Computed values

Crystal; Space group; Theory; Result
RbGa2P5O16; Pc; DFT-r2SCAN; bulk modulus B0 55 GPa
NH4YbP2O7; P21/c; r2SCAN shifted to the HSE06 gap; "direct optical absorption onset E_onset at 1 μm⁻¹ 4.96 eV; calculated E_onset − Eg 0.01 eV; direct optical absorption onset E_onset at 10 μm⁻¹ 11.26 eV; 589 nm absorption coefficient due to k-conserving transitions 0.00 per μm; η_max of an ideal 0.5 μm thick solar cell (direct transitions only) 0.0 %"
orthorhombic V5MnRu6; Cmmm, orthorhombic; DFT-r2SCAN; "average QTAIM atomic volume of V 9.3 Å³; average QTAIM atomic volume of Mn 10.2 Å³; average QTAIM atomic volume of Ru 17.4 Å³"
tetragonal MoMnCo2; P4/mmm, tetragonal; DFT-r2SCAN; "average partial charge on molybdenum by Bader partitioning 0.36 e; average partial charge on manganese by Bader partitioning 0.52 e; average partial charge on cobalt by Bader partitioning -0.44 e"